Calculated properties

formula	symmetry	system	theory	remark	result
surface reaction MoO2Br2_ads → MoO2Br_ads + Br_ads on Mo(110) with 10.7 × 10¹⁴ cm⁻² of preadsorbed Si	-	cell cross-section 1.12 nm^2	harmonic transition-state theory on rev-vdW-DF2	this method missed its lab check on clean surfaces' barriers; no saddle, as the path falls straight to the products; may be too fast, as any rise to the separated fragments isn't counted	log₁₀ of the surface reaction probability per collision from the gas phase at 300 °C 0.0
amorphous mixed oxide of indium, gallium and zinc in the atomic proportions 4:2:3	-	O atom (bonded to 2 In and 1 Ga; 2.24 Å from the defect) at interstitial H (charge -1; as H on metal; nearest metals In at 1.8 Å, In at 2.0 Å, Ga at 2.1 Å, In at 2.6 Å and In at 3.5 Å)	LAK on r2SCAN geometries	such values missed their lab check; a learned potential made the glass; usually not the lowest form at this charge	oxygen-17 quadrupolar coupling C_Q 5.56 MHz
gas-phase dissociative ionization e⁻ + ZnEtCl → ZnCl + C2H5⁺ + 2 e⁻	-	-	B2GP-PLYP-D3(BJ)//ωB97X-D3(BJ)	not checked against measurements	0 K thermochemical threshold energy 10.98 eV
organosilicate glass (SiCOH) with one methyl group to each Si (modelled as Si22C22O33H66)	-	reaction Si-O + H2O → Si-OH + H-O of one molecule with one Si-O bond, at one 1.63 Å bond picked as typical, with the attacked Si bonded to 3 O and 1 C, and the leaving O to 2 Si at an angle of 148° to the bond	transition-state theory on r2SCAN+rVV10	not checked against measurements; the glass is a bond-switching model; may be several orders of magnitude too high; rough, as the saddle's unstable mode wasn't resolved; no tunnelling or back reaction	log₁₀ k (k in s⁻¹, from the reactant complex, 25 °C) -15.9; log₁₀ k_eff (effective rate per bond in s⁻¹, equilibrium with 1 bar gas, 25 °C) -19.3
gas-phase ion-pair formation e⁻ + CF3CH=CF2 → CF3CHCF⁺ (rearranged) + F⁻ + e⁻	-	parent molecule: 1,1,3,3,3-pentafluoropropene	CCSD(T)//ωB97X-D3(BJ)	not checked against measurements	0 K thermochemical threshold energy 9.21 eV
gas-phase dissociative ionization e⁻ + SiMeI2 → SiI2⁺ + CH3 + 2 e⁻	-	-	r2SCAN-D4//ωB97X-D3(BJ)	not checked against measurements	0 K thermochemical threshold energy 10.63 eV
the reaction CH3* → CH2* + H* on Al/Ni-terminated NiAl(110) precovered with 8.5 CH3 per nm²	-	0.94 nm² cell	harmonic transition-state theory on rev-vdW-DF2	this method missed its lab check on clean surfaces' barriers; the layer rearranges into a higher form than its reference, and a lower one may exist	200 °C forward rate constant, log10(k/s⁻¹) 5.4; 300 °C forward rate constant, log10(k/s⁻¹) 6.8; 400 °C forward rate constant, log10(k/s⁻¹) 7.8; lg(k_rev/s⁻¹) at 300 °C, site-normalised, unit coverages 8.0
N_2O≡Si dangling bond near the Si(001)/Si2N2O interface	-	3.4 Å into the amorphous Si2N2O from interface 2, total charge 0, reaction: Si-F + H2O → Si-OH + HF	r2SCAN	one path at one site in one model; the end differs between HSE06 and r2SCAN; not checked against measurements	final-state energy relative to the isolated neutral passivated site and gas-phase H2O 1.72 eV
adsorbate-free Cu(111)	-	Cl atom (in Cl3Si; bonded to Si, and to Cu of the surface) of reacted SiCl4 (split into Cl3Si (on Cu) and Cl (on Cu)), surface coverage 1.14 nm⁻²	RPBE ΔSCF on r2SCAN+rVV10 geometries	its lab check passed, but had no case like this; other products may be lower	Cl 2p3/2 core-electron binding energy (CEBE) from E_F on a scale anchored to one measured line 198.96 eV
β-Si3N4(0001) with 6.0 Si-H and 6.0 NH per nm²	-	(dimethylamino)trimethylsilane adsorbed, 1.50 nm² cell	transition-state theory on HSE06-D3(BJ)//r2SCAN+rVV10	not checked against measurements	log10 of the first-order rate constant for molecular desorption in s⁻¹ at 150 °C 10.7; log10 of the first-order rate constant for molecular desorption in s⁻¹ at 250 °C 12.0; log10 of the first-order rate constant for molecular desorption in s⁻¹ at 350 °C 12.9
gaseous CoMe(CO)2	-	name: dicarbonyl(methyl)cobalt	ωB97M-V//ωB97X-D3(BJ)	spin-contaminated	RMS radius of the vertically ionized orbital 1.7 angstrom
bare TiN(100)	-	ordered monolayer of the phosphonic acid C8H19O3P (R-PO(OH)2 → RPO3* + H2, R = octyl), 3.2 molecules per nm², 2 per cell	optB88-vdW on rev-vdW-DF2 geometries	this kind of calculation missed its lab check; such changes were mostly too negative; noisy by about 0.05 eV	Φ_coated − Φ_uncoated 0.78 eV
YNi2Ge2	I4/mmm	r2SCAN structure	PBEsol	-	mean Fermi velocity v_F 5.22 ×10⁵ m/s
a-SiO2 with CH3 bonded to surface Si at 4.1 groups/nm²	-	C atom (in a molecule with no bond to the surface; bonded to 3 H and C) of intact adsorbed BuPO3H2, surface coverage 0.69 nm⁻²	r2SCAN ΔSCF on r2SCAN+rVV10 geometries	its lab check passed, but had no case like this; one small patch, and a learned potential made the glass	BE(C 1s) relative to E_vac of the surface prior to adsorption (single-line experimental calibration) 289.60 eV
scandium-doped wurtzite GaN (33.3% of cation sites) with dopants only in alternate basal planes	-	σ = 0, Ga32Sc16N48 supercell	HSE06	not checked against measurements	longitudinal bulk acoustic wave velocity along the c axis, open circuit 7.42 km/s
the gas-phase ion-pair formation e⁻ + Hdmamp → CH2NMe2⁺ + (CH3)2COH⁻ + e⁻	-	parent molecule: 1-dimethylamino-2-methyl-2-propanol	PBE0-D3(BJ)//ωB97X-D3(BJ)	not checked against measurements	0 K thermochemical threshold energy 8.84 eV
adsorbed CH3F on Al-terminated Al3Ti(110)	-	-	rev-vdW-DF2	this method missed its lab check	adsorption energy E_ads (negative = bound) -0.24 eV; formation energy w.r.t. CH4(g) + HF(g) + H2(g) 0.87 eV
gas-phase reaction SiH3OC(CF3)(CHC(CF3)(O)) → SiHOC(CF3)(CHC(CF3)(O)) + H2	-	-	PBE0-D3(BJ)//ωB97M-V	the same calculation in ωB97M-V missed its lab check on main-group barriers	ΔH‡(298 K), single step 243.2 kJ mol⁻¹
gas-phase dissociation tBuI → CH3CICH3 + CH3	-	parent molecule: tert-butyl iodide	ωB97M-V//ωB97X-D3(BJ)	not checked against measurements	BDE(0 K) 3.71 eV
gas-phase dissociative ionization e⁻ + TeH(NEtMe) → TeH⁺ + NEtMe + 2 e⁻	-	-	B2GP-PLYP-D3(BJ)//ωB97X-D3(BJ)	not checked against measurements	0 K thermochemical threshold energy 10.64 eV
Cu/ZrN/Cu sandwich with fcc (111) metal and a 4-plane B1 ZrN(001) interlayer	-	bottom layer first, surface-cell ratio 15:8:15, strain ≤ 1.7%, close-packed directions parallel, both leads aligned	r2SCAN	an idealized interface	interlayer spacing between the ZrN and the upper Cu 2.69 angstrom; smallest nitrogen-copper distance between the ZrN and the upper Cu 2.56 angstrom; smallest zirconium-copper distance between the ZrN and the upper Cu 2.70 angstrom
amorphous Al2O3 with 7.2 OH/nm²	-	reaction [C2H5S2]* + MoO2Cl2 → Cl* + [C2H5S2]MoO2Cl at a full inhibitor layer of 1,2-ethanedithiol (bound by ethanedithiol + OH* → C2H5S2* + H2O; 2.7 per nm²), 1.11 nm² slab cell, gas phase at 10 Pa	transition-state theory on rev-vdW-DF2//r2SCAN+rVV10	not checked against measurements; an unconfirmed saddle; one patch of a glass that a learned potential made; the slab has a lower form; with estimated vibrations	Arrhenius activation energy E_a with the adsorbed state as initial state, T = 400 °C 0.51 eV; log k (base 10, k in s⁻¹) for the surface reaction from the adsorbed state at 400 °C 9.4; log10 of the reaction probability per surface collision at 400 °C -3.1
the reaction BH2Cl* → BHCl* + H* on Ru(0001)	-	-	harmonic transition-state theory on rev-vdW-DF2	this method missed its lab check on barriers	200 °C forward rate constant, log10(k/s⁻¹) 12.1; 300 °C forward rate constant, log10(k/s⁻¹) 12.4; 400 °C forward rate constant, log10(k/s⁻¹) 12.6; lg(k_rev/s⁻¹) at 300 °C, site-normalised, unit coverages 11.7; log₁₀ of the surface reaction probability per collision from the gas phase at 300 °C 0.0
underdense amorphous InGaZnO4 of density 5.53 g/cm³	-	In atom (bonded to 5 O at 2.05 to 2.38 Å), pristine, quenched model 3	LAK on r2SCAN geometries	such values missed their lab check, which had only other elements; a learned potential made the glass	C_Q(¹¹⁵In) 149 MHz